Computed values

Mo-Rh compound Mo3Rh5 (space group Amm2) by PET-MAD-S 1.6 (machine-learned potential) (remark: without LO-TO splitting) -> highest optical phonon frequency at Γ 234 1/cm